DFT results

AlB₆Ba₇O₁₈ [R3̄, #148] by r2SCAN → Ba 5p PDOS per atom integrated over occupied states 5.9, barium 5p band centre (filled states only, Fermi level at zero) -10.46 eV, Al 3p PDOS per atom integrated over occupied states 0.8, aluminum 3p band centre (filled states only, Fermi level at zero) -5.07 eV, B 2p PDOS per atom integrated over occupied states 1.1, boron 2p band centre (filled states only, Fermi level at zero) -3.90 eV
CsIO4 [Pnma] by r2SCAN → Cs 5p PDOS per atom integrated over occupied states 6.0, cesium 5p band centre (filled states only, valence band top at zero) -4.75 eV, I 5p PDOS per atom integrated over occupied states 1.6, iodine 5p band centre (filled states only, valence band top at zero) -4.29 eV, O 2p PDOS per atom integrated over occupied states 4.9, oxygen 2p band centre (filled states only, valence band top at zero) -1.30 eV
AgTe₄Y₅ [I4/m, #87] by r²SCAN+rVV10 → Ag 4d PDOS per atom integrated over occupied states 9.7, silver 4d band centre (filled states only, Fermi level at zero) -5.27 eV, Y 4d PDOS per atom integrated over occupied states 2.2, yttrium 4d band centre (filled states only, Fermi level at zero) -2.68 eV, Te 5s PDOS per atom integrated over occupied states 1.6, tellurium 5s band centre (filled states only, Fermi level at zero) -12.60 eV
C₁₀H₆B₂N₄F₄ [C2/m, #12] by r²SCAN+rVV10 → N 2p PDOS per atom integrated over occupied states 3.3, nitrogen 2p band centre (filled states only, valence band top at zero) -6.06 eV, F 2p PDOS per atom integrated over occupied states 5.5, fluorine 2p band centre (filled states only, valence band top at zero) -4.64 eV